Computed values

formula; symmetry; case; method; remark; formation energy E_f [eV]
MoN; P6₃/mmc; neutral missing N atom, 32-atom cell, N-rich; PBE; -; 1.2
beta-MoGe₂; I4/mmm; neutral missing Ge atom, 27-atom cell, Ge-rich; PBE; -; 1.8
PtSeTe; P3m1; neutral Pt-on-Te antisite, 27-atom cell, from the pure elements; AM05; doubtful: it includes the strain energy of another functional's geometry; 1.5
Ta₂Nb₄C₃; C2/m; neutral missing Nb atom (site 2 of 2), 27-atom cell, from the pure elements; r²SCAN; doubtful: it includes the strain energy of another functional's geometry; 5.0
Sc₂ZrAs₂Se₂; Pmmm; neutral missing As atom (6-fold site), 28-atom cell, from the pure elements; PBEsol; -; 3.3
Pd₂SbHg; Fm-3m; neutral Pd-on-Hg antisite, 32-atom cell, from the pure elements; r²SCAN; doubtful: it includes the strain energy of another functional's geometry; -0.9
GeSi14C; P3m1; neutral Si vacancy (site 6 of 14), 48-atom cell, from the pure elements; r²SCAN; doubtful: it includes the strain energy of another functional's geometry; 3.9
PbSnSSe; R3m; neutral missing Se atom, 28-atom cell, from the pure elements; r²SCAN; doubtful: it includes the strain energy of another functional's geometry; 2.4
C16 Zr2Ni; I4/mcm; neutral Ni vacancy, 24-atom cell, Ni-rich; PET-OMat-S (machine-learned potential); -; 2.0
NbReSi; P31m; neutral missing Re atom, 27-atom cell, from the pure elements; PET-OMAD-S (machine-learned potential); -; 1.0
Mo₄S₄Se₃Te; P3m1; neutral missing Se atom (site 1 of 3), 36-atom cell, from the pure elements; PBE+D3(BJ); -; 2.9
VCo₄Ni₃Si₄; Pm; neutral Si-on-Ni antisite (site 3 of 3), 24-atom cell, from the pure elements; r²SCAN; -; 0.5
Sc₂Se₂Te; R3m; neutral missing Se atom (6-fold site), under -1% of biaxial strain in the (0001) plane, 35-atom cell, from the pure elements; revPBE; doubtful: it includes the strain energy of another functional's geometry; 3.8
PbSnSTe; R3m; neutral missing Te atom, 28-atom cell, from the pure elements; PBE; -; 2.0
InGaAl₄N₆; P3m1; neutral missing Al atom (site 2 of 4), 36-atom cell, from the pure elements; PBEsol; -; 9.4
Hf₂S₂TeSe; P3m1; neutral missing S atom (site 2 of 4), 36-atom cell, from the pure elements; SevenNet-l3i5 (machine-learned potential); doubtful: it includes the strain energy of another functional's geometry; 3.6
TeSe; P2; neutral Se-on-Te antisite (next to 1 Se and 1 Te), 24-atom cell, Se-rich; r2SCAN+D3(BJ); -; 0.0
Ga2AlP2As; P3m1; neutral As vacancy, 24-atom cell, from the pure elements; PET-OMat-S (machine-learned potential); -; 3.3
InGa₂Al₃N₆; Cm; neutral missing Al atom (site 3 of 3), 36-atom cell, from the pure elements; PET-OMat-S+D3(BJ) (machine-learned potential); -; 9.5
RuAl₂; I4/mmm; neutral Al-on-Ru antisite, 27-atom cell, Al-rich; SevenNet-l3i5 (machine-learned potential); -; 0.3
AgI; I-4m2; neutral Li interstitial defect, under +3% of biaxial strain in the (001) plane, 32-atom cell, Ag-rich; optB86b-vdW; doubtful: it includes the strain energy of another functional's geometry; -0.6
C₃Si₃N₈; Pm; neutral missing N atom (site 4 of 8), 42-atom cell, from the pure elements; PBE+D4; doubtful: it includes the strain energy of another functional's geometry; 2.2
Zn₂SSe; P3m1; neutral missing S atom (site 1 of 3), 36-atom cell, from the pure elements; LDA; doubtful: it includes the strain energy of another functional's geometry; 4.6
Hf₃ZrS₅Se₃; Cm; neutral Se-on-S antisite (site 2 of 5), 24-atom cell, from the pure elements; SevenNet-l3i5+D3(BJ) (machine-learned potential); -; 0.5
GeSb₂SeTe₃; R3m; neutral missing Te atom (next to 6 Sb), under -1.5% of biaxial strain in the (0001) plane (on the ordered crystal's own axes), 28-atom cell, from the pure elements; LDA; doubtful: it includes the strain energy of another functional's geometry; 1.9
CuGaI₄; I-4; neutral missing Ga atom, 30-atom cell, from the pure elements; PET-OMat-S+D3(BJ) (machine-learned potential); -; 3.2
CsO₂; I4/mmm; neutral missing O atom, under -2% of biaxial strain in the (001) plane, 24-atom cell, Cs-rich; PBEsol; -; 0.5
CuZnO₂; P3m1; neutral Zn-on-Cu antisite (site 3 of 3), 48-atom cell, from the pure elements; r²SCAN; -; -2.0
TiTaAlC; P-3m1; neutral missing Ta atom, 32-atom cell, from the pure elements; PBEsol; -; 4.1
Lu₂CdS₄; I4₁/amd; neutral S-on-Cd antisite, 28-atom cell, from the pure elements; PBEsol; -; 3.0
wurtzite InAs; P6₃mc; neutral As interstitial, 36-atom cell, As-rich; SevenNet-l3i5 (machine-learned potential); -; 1.8
B20 CoGe; -; neutral missing Co atom, 32-atom cell, Co-rich; PBE; -; 0.6